DFT results

GaNRhSr2 (space group P4/mmm)
functional: PBEsol+DMFT
largest persistent d-electron local moment in the paramagnet: 0.044 μB
maximum equal-time d-shell moment: 1.176 μB
mass enhancement m*/m: 1.034

CoSiTa4 (space group I422)
functional: PBEsol+DMFT
largest persistent d-electron local moment in the paramagnet: 0.141 μB
maximum equal-time d-shell moment: 1.468 μB
mass enhancement m*/m: 1.067

Li3O4Rh (space group Cmmm), +1% equibiaxial strain in (010)
functional: PBEsol+DMFT
largest persistent d-electron local moment in the paramagnet: 1.134 μB
maximum equal-time d-shell moment: 1.716 μB

AuV6Zn (space group Pm-3)
functional: PBEsol+DMFT
largest persistent d-electron local moment in the paramagnet: 0.531 μB
maximum equal-time d-shell moment: 1.990 μB
mass enhancement m*/m: 1.544

CuNbRh2 (space group P4/mmm)
functional: PBEsol+DMFT
largest persistent d-electron local moment in the paramagnet: 0.064 μB
maximum equal-time d-shell moment: 1.703 μB
mass enhancement m*/m: 1.105

LiNi (space group R-3m), same cell size and shape as MgNi
functional: PBEsol+DMFT
largest persistent d-electron local moment in the paramagnet: 0.395 μB
maximum equal-time d-shell moment: 0.988 μB
mass enhancement m*/m: 2.875

TeTi3 (space group Pm-3n)
functional: PBEsol+DMFT
largest persistent d-electron local moment in the paramagnet: 0.278 μB
maximum equal-time d-shell moment: 1.700 μB
mass enhancement m*/m: 1.272

MoSi2V3 (space group Fmm2), same cell size and shape as Ta3MoSi2
functional: PBEsol+DMFT
largest persistent d-electron local moment in the paramagnet: 0.546 μB
maximum equal-time d-shell moment: 2.047 μB
mass enhancement m*/m: 1.460

CrCo2In (space group Fm-3m)
functional: PBEsol+DMFT
largest persistent d-electron local moment in the paramagnet: 3.169 μB
maximum equal-time d-shell moment: 3.504 μB

Ge2NiYZn (space group I-4m2)
functional: PBEsol+DMFT
largest persistent d-electron local moment in the paramagnet: 0.037 μB
maximum equal-time d-shell moment: 0.956 μB
mass enhancement m*/m: 1.105

Z-phase TaCrN (space group P4/nmm)
functional: PBEsol+DMFT
largest persistent d-electron local moment in the paramagnet: 0.135 μB
maximum equal-time d-shell moment: 1.873 μB
mass enhancement m*/m: 1.195

Co2PdPt (space group P4/mmm)
functional: PBEsol+DMFT
largest persistent d-electron local moment in the paramagnet: 1.726 μB
maximum equal-time d-shell moment: 1.940 μB

CoAs2O6 (space group P-31m)
functional: PBEsol+DMFT
remark: not the ground state
largest persistent d-electron local moment in the paramagnet: 2.887 μB
maximum equal-time d-shell moment: 2.910 μB

CuCrSe2 (space group R3m), at 5 GPa
functional: PBEsol+DMFT
largest persistent d-electron local moment in the paramagnet: 3.200 μB
maximum equal-time d-shell moment: 3.432 μB

CsCl-type CoSi (space group Pm-3m)
functional: PBEsol+DMFT
largest persistent d-electron local moment in the paramagnet: 0.262 μB
maximum equal-time d-shell moment: 1.314 μB
mass enhancement m*/m: 1.443

GeTi3 (space group Pm-3m)
functional: PBEsol+DMFT
largest persistent d-electron local moment in the paramagnet: 0.287 μB
maximum equal-time d-shell moment: 1.668 μB
mass enhancement m*/m: 1.283

N3NbTiZr (space group P3m1)
functional: PBEsol+DMFT
largest persistent d-electron local moment in the paramagnet: 0.078 μB
maximum equal-time d-shell moment: 1.600 μB
mass enhancement m*/m: 1.109

NSeTiZr (space group R3m)
functional: PBEsol+DMFT
largest persistent d-electron local moment in the paramagnet: 0.198 μB
maximum equal-time d-shell moment: 1.555 μB
mass enhancement m*/m: 1.193

AgCuS4Sr2 (space group C2/m)
functional: PBEsol+DMFT
largest persistent d-electron local moment in the paramagnet: 0.000 μB
maximum equal-time d-shell moment: 0.566 μB

Heusler Co2GaMn (space group Fm-3m), uniaxial ε_[111] = +4.5%, ε_⊥ = 0
functional: PBEsol+DMFT
largest persistent d-electron local moment in the paramagnet: 3.391 μB
maximum equal-time d-shell moment: 3.583 μB

AuNi (space group P4/nmm)
functional: PBEsol+DMFT
largest persistent d-electron local moment in the paramagnet: 0.415 μB
maximum equal-time d-shell moment: 1.032 μB
mass enhancement m*/m: 2.735

Hf3TiN4 (space group I4/mmm)
functional: PBEsol+DMFT
largest persistent d-electron local moment in the paramagnet: 0.151 μB
maximum equal-time d-shell moment: 1.472 μB
mass enhancement m*/m: 1.131

CoMo (space group P4/mmm)
functional: PBEsol+DMFT
largest persistent d-electron local moment in the paramagnet: 0.172 μB
maximum equal-time d-shell moment: 1.751 μB
mass enhancement m*/m: 1.348

2H-NbSe2, +4.5% equibiaxial strain in (0001), other strain components zero
functional: PBEsol+DMFT
largest persistent d-electron local moment in the paramagnet: 0.371 μB
maximum equal-time d-shell moment: 1.723 μB
mass enhancement m*/m: 1.278